{"compound": "tetragonal (P42/nmc) ZrO2 with Si on 6.25% of the cation sites and Ce on 6.25% of the cation sites", "system": "stress-free, one quasi-random Zr28Si2Ce2O64 cell", "method": "r²SCAN+rVV10", "effective CN of Ce": 7.4, "mean interatomic distance from Ce to its bonded neighbors [Å]": 2.296}